DFT results

When an MFM capacitor of tetragonal (P4mm) PbTiO3 (001) with its Rh-terminated RhAl(001) top and bottom electrodes shorted (16 cation planes thick, ending in TiO2 below and PbO above, CsCl-type RhAl strained to fit the film, abrupt single-domain model, polarized away from the top interface) is calculated with LDA on r2SCAN+rVV10 geometries (remark: not checked against measurements; the electrode is strained by up to 7.8%; carriers spilled into the film in r2SCAN+rVV10, so barriers and fields reflect a pinned band edge, not the interface), the through-thickness electric field in the film (positive along P, negative against it) is -3.3 MV/cm.
When t-phase ZrO2 (space group P42/nmc) with 3.12 cation% In and 3.12 cation% Nb (unstressed, disorder represented by a single Zr30InNbO64 quasirandom cell) is calculated with hybrid DFT (HSE06) (remark: not checked against measurements), the calculated energy band gap (counting any defect levels) is 5.09 eV.
When the gas-phase dissociation Si(OtBu)2 → Si(OtBu) + OtBu is calculated with PBE0-D3(BJ)//ωB97X-D3(BJ) (remark: not checked against measurements), the BDE at 0 K is 4.57 eV.
We ran LC-ωPBE-D3(BJ)/SMD//B3LYP-D4 on the reaction of H2O with GeH(OH)(GeH3)2 in water to give GeH4 and GeH(OH)2(GeH3) (in pure water, 1 M undissociated molecules, continuum solvation only) (remark: checked against only a few measurements) and found that its reaction free energy at 25 °C is -14.8 kJ/mol.
We ran RPBE-D3//r2SCAN+rVV10 on EtOH adsorbed on bare AlN(10-10) (molecular adsorption, coverage 1.08 nm⁻²) (remark: not checked against measurements; at best metastable, as a reacted form is lower in r2SCAN+rVV10) and found that its adsorption energy E_ads (negative = exothermic) is -1.51 eV.
We ran ωB97M-V/SMD//B3LYP-D4 with 12 explicit outer waters on the aqueous equilibrium [Co(H2O)6]²⁺ + CN⁻ ⇌ [Co(CN)(H2O)5]⁺ + H2O (ligand, in any protonation state: cyanide) (remark: this method missed its lab check; the method's mean absolute error on like measurements is 1.8 log units) and found that its log stability constant (log₁₀ K) at 25 °C is 8.2 and its standard reaction free energy ΔG° at 25 °C is -47.0 kJ/mol.
When the 11 non-hydroxyl O atoms (those within 4 Å of the defect) at interstitial H (charge +1; as a hydroxyl; nearest metals In at 2.5 Å, Zn at 2.5 Å, Zn at 2.5 Å, Zn at 2.7 Å and In at 2.8 Å) in amorphous oxide with a metal composition of In:Ga:Zn = 1:1:4 is calculated with DFT (r2SCAN) (remark: not checked against measurements; a learned potential made the glass; includes a lasting rearrangement of the glass; without the cell's charged background, about 0.2 eV higher per unit of positive charge), the mean initial-state O 1s core-level shift (CLS) in binding energy vs. the same atoms without the defect is 0.10 eV.
We ran rev-vdW-DF2 on a MoI3 surface species on tetragonal MoSi2(110) with Mo and Si in the outermost layer and found that its nearest surface Si distance from adsorbate Mo is 2.20 Å, its nearest-neighbor distance from adsorbate Mo to surface Mo is 3.08 Å, its nearest surface Mo distance from adsorbate I is 2.90 Å and its largest Mo-I bond length inside the adsorbate is 2.77 Å.
We ran HSE06 ΔSCF on r2SCAN+rVV10 geometries on a C atom (in C6H16NSi; bonded to H, 2 C and N; one of 2 alike) of reacted SiH3(NiPr2) (split into C6H16NSi (on Si) and H (on Si)) on bare Si(100), with buckled dimers (p(2×2)) (coverage 0.85 per nm²) (remark: not checked against measurements; other products may be lower) and found that its core-level C 1s binding-energy shift (relative to C bonded to H, N and 2 C in gaseous SiH3(NiPr2)) is -0.04 eV.
When the gas-phase addition RuO4 + CH3OH → RuO3(CH3O)(OH) is calculated with CCSD(T)//ωB97X-D3(BJ) (remark: not checked against measurements; a species has a lower, rearranged form), the Δ_rH(298 K) is 84.8 kJ/mol.
We ran PBE0-D3(BJ)//ωB97X-D3(BJ) on the product-side complex on the gas-phase pathway from Si(CH3)3(OCH3) + HOSiH2OSiH2OH to Si(CH3)3(OSiH2OSiH2OH) + CH3OH (singlet; second reactant: a molecular model of a pair of neighbouring silanols; surface modeled: silica) (remark: not checked against measurements) and found that its enthalpy change from the free reactants at 298 K is -68.3 kJ/mol.
When an O atom (neighbours Ga at 1.78 Å (which has 4 O), Zn at 1.92 Å (4 O), Zn at 1.95 Å (5 O); 2.55 Å from the defect) at an O vacancy holding one H (charge -1; as H on metal; the missing O was bonded to 2 In, 1 Ga and 1 Zn; nearest metals Zn at 1.7 Å, Ga at 1.7 Å, In at 2.0 Å, In at 2.3 Å and Zn at 3.2 Å) in amorphous InGaZnO4 (cooled at 3 K/ps) is calculated with LAK on r2SCAN geometries (remark: such values missed their lab check; a learned potential made the glass; it may ionize in a larger cell; metals trap two of the electrons, and in HSE06 such forms are almost never as stable as charge +1), the electric quadrupole coupling constant C_Q of the O-17 nucleus is -5.69 MHz and the asymmetry parameter η of the electric field gradient tensor is 0.65.
We ran transition-state theory on r2SCAN+rVV10 on bis(ethylcyclopentadienyl)ruthenium adsorbed on a full inhibitor layer of trimethoxy(propyl)silane (bound by Si(nPr)(OMe)3 + H* → SiC5H13O2* + CH4O; 2.8 per nm²) on amorphous SiO2 with 4.1 OH per nm² (1.45 nm² cell, gas at 10 Pa) (remark: not checked against measurements; one patch of a glass that a learned potential made; the slab has a lower form; with estimated vibrations) and found that its log10 of the equilibrium site occupancy (fraction of sites) by the intact molecule at 250 °C, neglecting reactions is -8.8.
We ran ωB97M-V/SMD//B3LYP-D4 with no outer waters on [Au(SO3)(H2O)]⁻(aq) (linear, singlet, ligand bound by 1 S; ligand, in any protonation state: sulfite) and found that its IAO-derived charge on the gold atom is 0.25 e, its Σq_IAO over the SO3 ligand is -1.38 e, its net IAO charge on the coordinated water molecule is 0.13 e and its maximum hydrogen IAO charge is 0.447 e.
We ran rev-vdW-DF2 on r2SCAN+rVV10 geometries on one Ru atom on free-standing monolayer 1H-MoS2 with two S vacancies, one in each face and as close as they can be, at 2% biaxial tension (remark: not checked against measurements; assumes that the spin changes freely; leaving the opening costs more) and found that its E_b for penetration through the sheet, from the landing site is 1.28 eV.
We ran optB88-vdW//rev-vdW-DF2 on the CH4/Ru(0001) adsorption system (remark: the same calculation in rev-vdW-DF2 missed its lab check on binding energies) and found that its adsorption Gibbs free energy ΔG_ads(T, p) at T = 200 °C and p = 10 Pa, harmonic approximation is 0.62 eV, its adsorption Gibbs free energy ΔG_ads(T, p) at T = 300 °C and p = 10 Pa, harmonic approximation is 0.77 eV and its adsorption Gibbs free energy ΔG_ads(T, p) at T = 400 °C and p = 10 Pa, harmonic approximation is 0.92 eV.